CoPt3Al2 in P4mm, using the CoNi3Al2 cell parameters by optB88-vdW => D(E) averaged from about 0.2 eV below to about 0.2 eV above E_F 0.667 states/eV per atom
SiGe2C in P3m1 by r2SCAN+rVV10 => D(E) averaged from about 0.2 eV below to about 0.2 eV above E_F 0.250 states/eV per atom
Ta3NbW2Ag2 in Pmm2 by r2SCAN => D(E) averaged from about 0.2 eV below to about 0.2 eV above E_F 0.803 states/eV per atom
LaLuP2 in P4/mmm by HSE12s => D(E) averaged from about 0.2 eV below to about 0.2 eV above E_F 0.039 states/eV per atom